* O vacancy close to the Si(001)/Al2O3 interface, 2.8 Å into the amorphous Al2O3 from interface 1, the upper (001) face of Si against Al2O3, total charge 0, reaction: the O vacancy + H2 → 2 H on its cations: HISS + transition-state theory with a kT/h prefactor (remark: one path at one site in one model; not checked against measurements) order of magnitude, log10(k/s⁻¹), of the forward rate with zero-point vibrational energy correction at 125 °C 3.0, order of magnitude, log10(k/s⁻¹), of the forward rate with zero-point vibrational energy correction at 400 °C 7.3, log10 of the reverse-reaction rate per second with zero-point vibrational energy correction, 125 °C -12.7, log10 of the reverse-reaction rate per second with zero-point vibrational energy correction, 400 °C -2.0
* supported 2-atom Pd cluster on hydroxylated m-HfO2(-111) bearing 2.3 terminal and 2.3 bridging OH groups per square nanometre, lowest form found, unreacted with the surface: GGA-PBEsol (remark: the same calculation in r2SCAN+rVV10 missed its lab check) island binding energy per atom with respect to well-separated adatoms (> 0 if bound) -0.19 eV, detachment energy of one atom to an isolated adatom -0.39 eV, E_f/atom, referenced to the bulk metal 1.96 eV, cohesive energy per atom of the adsorbed cluster, including its bonding to the surface, vs. free atoms (positive = bound) 2.49 eV
* fluorite CaF2, Na dopant on a Ca site paired with an Y dopant on a Ca site (Na_Ca–Y_Ca), charge 0, atom: F with 1 Y at 2.23 Å, 2 Ca at 2.36 to 2.37 Å and 1 Na at 2.52 Å, 2.2 Å from the defect: HSE06 ΔSCF on r²SCAN geometries (remark: such values missed their lab check, which had only other elements) F 1s core-level shift relative to the perfect crystal 0.20 eV
* a shorted capacitor of polar (Pca21) HfO2 (111) between Ru(0001) electrodes, 6 cation planes thick, hcp Ru strained to fit the film, abrupt single-domain model, polarization counted from cubic fluorite, with 1/2 O added and 1/2 H added for each outermost cation at its top interface, polarized toward the top interface: PBEsol with a finer k-mesh on r²SCAN+rVV10 geometries (remark: the same calculation in HSE06 missed its lab check) Φn (P pointing away from the interface) 1.87 eV, Schottky barrier for electrons ΦBn (P toward the contact) 2.06 eV, EF − EV at the interface that the polarisation points away from 2.52 eV, depth of the valence-band maximum below the electrode Fermi level (P toward the interface) 2.33 eV
* amorphous Si3N4 with 4.3 NH2 and 4.3 NH per nm², etch step (*N)2(*NH)Si(NH2) + HF(g) → (*N)(*NH)SiF(NH2) + *NH (HF breaking the Si-N back bond (to *N)), at the Si that starts bonded to N at 1.71, N at 1.71, N at 1.81 and N at 1.85 Å, whose 1.85 Å bond breaks, 1.16 nm² cell: HSE06-D3(BJ)//r²SCAN+rVV10 (remark: one patch of a glass that a learned potential made; one site of one small amorphous model; the surface is metastable, as it has a lower form) theoretical band gap of the thin slab before the reaction step, including surface states 4.34 eV, energy of the highest occupied state of the initial slab, referenced to vacuum -5.17 eV, slab LUMO energy vs. vacuum before the reaction step -0.83 eV
* one H2 molecule on free-standing monolayer 1H-MoSe2 with a vacancy of one Mo and three of its Se neighbours (cut from the upper face), dissociated and chemisorbed: r²SCAN+rVV10 (remark: the defect has reconstructed, with an atom moved to another site; one such state, which may not be the lowest) magnetic moment from the integrated net spin density 0.00 μ_B
* Si-Ge oxidation in Si(GeH3)3-GeH3 (cluster model for SiGe) by peroxyethanoic acid with added HF, aqueous, 3 further explicit waters, etchant at 1 mol/L, its parts already together, one-step oxidation: r²SCAN-D4/SMD//B3LYP-D4 (remark: this method missed its lab check; ωB97M-V's barriers for Ge and SiGe are far above those from measured etch rates) activation free energy at 25 °C (largest rise from the reactants or any earlier minimum) 94.9 kJ mol⁻¹, log10 of the Eyring rate constant per bond (s⁻¹) at 25 °C and 1 M preassociated etchant -3.8
* acid dissociation [Cr(C3H3O4)(H2O)4]²⁺ ⇌ [Cr(C3H2O4)(H2O)4]⁺ + H⁺ in water, ligand, in any protonation state: malonate: r²SCAN-D4/SMD//B3LYP-D4 with no outer waters and a literature proton hydration energy (remark: the same calculation in ωB97M-V/SMD missed its lab check; the method's mean absolute error on like measurements is 4.0 log units) acid dissociation exponent at 25 °C -6.2